Computed values

r2SCAN-L gives GeZr2C3 in P3m1, No. 156 a formation energy of -0.07 eV/atom.